Computed values

With r²SCAN, we obtain for the (100) surface of barium yttrium zinc oxide (BaY2ZnO5) [Pnma] (2 O termination above Y, from the bulk band edges) an electron affinity (EA) of 0.68 eV.
Calculations on the Sr6Bi2PN(10-1) surface [P21/c] (Sr termination above Sr and Sr, from the bulk band edges) with HSE yield an electron affinity (EA) of 1.35 eV.
Calculations on the AlNb4Te4Se4(311) surface [F-43m] (Nb termination above Se, Se (out of TeSe2) and Nb, from the bulk band edges) with HSE yield an electron affinity (EA) of 3.70 eV.
With HSE, we obtain for the Sr4As2Te(100) surface [Fd-3m] (a half layer of Te termination above 2 Sr, from the bulk band edges) an electron affinity (EA) of 2.29 eV.